DFT results

crystal	symmetry	case	functional	remark	formation energy E_f [eV]
CaMo6Te6	P-6	neutral antisite Ca on the Mo sublattice (site 1 of 2), 26-atom cell, from the pure elements	DFT-LDA	doubtful: it includes the strain energy of another functional's geometry	-0.16
Zr2S3	P-31c	neutral S interstitial, 40-atom cell, S-rich	optPBE-vdW	doubtful: it includes the strain energy of another functional's geometry	1.54
CdHgSTe	P3m1	neutral Hg vacancy (site 1 of 3), 36-atom cell, from the pure elements	PBEsol+D3(BJ)	doubtful: it includes the strain energy of another functional's geometry	1.83
In4Ga3As4Sb3	Cm	neutral In vacancy (next to 3 As and 1 Sb), 42-atom cell, from the pure elements	PET-MAD-S 1.6+D3(BJ) (machine-learned potential)	-	1.63
Fe3GaSn2	P6/mmm	neutral Ga vacancy, 36-atom cell, from the pure elements	r2SCAN+rVV10	doubtful: it includes the strain energy of another functional's geometry	2.70
Sn3S2Se4	-	neutral antisite Sn on the Se sublattice (site 2 of 2) in a sheet, 27-atom cell, from the pure elements	MACE-MPA-0 (machine-learned potential)	-	1.13
La3Sb	Pm-3m	neutral Sb interstitial, 32-atom cell, Sb-rich	DFT (PBEsol)	doubtful: the cell, or its vacuum, may be too small for this result	1.32
Ca2MgZn3	R-3m	neutral antisite Ca on the Mg sublattice, 24-atom cell, from the pure elements	DFT (r2SCAN)	-	0.87
TaNb2MoS8	Pmm2	neutral antisite Mo on the Nb sublattice (site 2 of 2), 24-atom cell, from the pure elements	HSE06+D3(BJ)	doubtful: it includes the strain energy of another functional's geometry	0.79
V2NbMoTe8	Pmm2	neutral vanadium vacancy (site 2 of 2), 24-atom cell, from the pure elements	rVV10	-	1.82
TaNb2	Cmmm	neutral Ta-on-Nb antisite (next to 8 Nb), 24-atom cell, Ta-rich	DFT (PBEsol)	-	0.01
Nb3Mo5CN7	Pm	neutral Nb-on-Mo antisite (site 1 of 5), 32-atom cell, from the pure elements	SevenNet-0 (machine-learned potential)	-	-0.50
Ba2SrAg2	P4/mbm	neutral antisite Sr on the Ag sublattice, 30-atom cell, from the pure elements	DFT (PBEsol)	-	1.66
CuSnBi	F-43m	neutral antisite Bi on the Sn sublattice, 24-atom cell, from the pure elements	r2SCAN+rVV10	-	0.22
InGa2AlAs4	Pmm2	neutral As vacancy (next to 2 Al and 2 In), 32-atom cell, from the pure elements	DFT (r2SCAN)	-	3.17
V3AlC2	P63/mmc	neutral antisite Al on the vanadium sublattice (3-fold site), 48-atom cell, from the pure elements	DFT (PBEsol)	-	1.69